We ran r2SCAN molecular dynamics on the recoil ejection of HfF from the surface of initially bare monoclinic HfO2(-111), then modified (added HF: 3.1 per nm²) (kick along the outward normal to the group HfF as a whole, which has 5 Hf-O bonds to the surface and whose Hf lies 2.23 Å below the highest atom, 1.31 nm² cell at 0 K, one trajectory after a recoil of 25.49 eV, the departing fragment being the kicked atoms with any ligands that hung on them, less any that have broken away) and found that its Δz<sub>frag</sub> at t = 10.3 fs is 0.51 angstrom, its Δz<sub>frag</sub> at t = 22.3 fs is 1.07 angstrom, its Δz<sub>frag</sub> at t = 32.8 fs is 1.52 angstrom, its Δz<sub>frag</sub> at t = 46.3 fs is 2.04 angstrom, its Δz<sub>frag</sub> at t = 61.3 fs is 2.54 angstrom and its Δz<sub>frag</sub> at t = 77.8 fs is 3.01 angstrom.
We ran r2SCAN molecular dynamics on the recoil ejection of MoCl from the surface of 1L MoS<sub>2</sub> with 2.9 Cl_S substitutions per nm² (outward-normal kick to the whole MoCl group incl. shared ligands, 4 Mo-S, 1 Mo-Cl and 2 Cl-Mo bonds to the surface, Mo 1.90 Å below the highest atom, 1.40 nm² cell, 0 K, one trajectory, 14.76 eV recoil, departing fragment = kicked atoms plus ligands that stayed on them, minus any that broke away) and found that its Δz<sub>frag</sub> at t = 125.67 fs is 3.56 angstrom, its Δz<sub>frag</sub> at t = 151.87 fs is 4.03 angstrom, its Δz<sub>frag</sub> at t = 183.35 fs is 4.51 angstrom, its Δz<sub>frag</sub> at t = 230.36 fs is 5.01 angstrom, its Δz<sub>frag</sub> at t = 287.92 fs is 5.50 angstrom and its Δz<sub>frag</sub> at t = 351.61 fs is 6.01 angstrom.
When the recoil ejection of AlF from the surface of α-Al<sub>2</sub>O<sub>3</sub>(0001), clean to start with, with oxygen replaced by 2 fluorine atoms at 10.2 per nm² (outward-normal kick to the whole AlF group incl. shared ligands, 1 Al-O, 3 Al-F and 1 F-Al bonds to the surface, Al 2.74 Å below the highest atom, 1.37 nm² cell, 0 K, one trajectory, 19.17 eV recoil, departing fragment = kicked atoms plus ligands that stayed on them, minus any that broke away) is calculated with r2SCAN molecular dynamics, the Δz<sub>frag</sub> at t = 72.32 fs is 3.51 angstrom, the Δz<sub>frag</sub> at t = 113.93 fs is 4.04 angstrom, the Δz<sub>frag</sub> at t = 163.69 fs is 4.52 angstrom, the Δz<sub>frag</sub> at t = 218.76 fs is 5.01 angstrom and the Δz<sub>frag</sub> at t = 293.63 fs is 5.50 angstrom.
When the recoil ejection of CuH from the surface of initially bare Cu(111), then modified (added H: 13.7 per nm²) (kick along the outward normal to the group CuH as a whole with ligands that it shared with its neighbours, which has 9 Cu-Cu, 2 Cu-H and 2 H-Cu bonds to the surface and whose Cu lies 0.79 Å below the highest atom, 0.66 nm² cell at 0 K, one trajectory after a recoil of 5.716 eV, the departing fragment being the kicked atoms with any ligands that hung on them, less any that have broken away) is calculated with r2SCAN molecular dynamics, the Δz<sub>frag</sub> at t = 13.95 fs is 0.57 angstrom, the Δz<sub>frag</sub> at t = 26.97 fs is 1.07 angstrom, the Δz<sub>frag</sub> at t = 40.17 fs is 1.55 angstrom, the Δz<sub>frag</sub> at t = 55.57 fs is 2.04 angstrom, the Δz<sub>frag</sub> at t = 73.17 fs is 2.51 angstrom and the Δz<sub>frag</sub> at t = 99.57 fs is 3.03 angstrom.
When the recoil ejection of AlBr2 from the surface of Br/Al(111) at a coverage of 7.3 atoms/nm² (centre-of-mass kick of 3.434 eV on AlBr<sub>2</sub> along the outward normal, anchored by 2 Al-Br bonds, Al 1.27 Å under the highest atom, 0.83 nm² cell, 0 K, one trajectory, fragment defined as the kicked atoms plus attached ligands, excluding any that came off) is calculated with r2SCAN molecular dynamics, the Δz<sub>frag</sub> at t = 31.23 fs is 0.56 angstrom, the Δz<sub>frag</sub> at t = 62.4 fs is 1.03 angstrom and the Δz<sub>frag</sub> at t = 113.05 fs is 1.51 angstrom.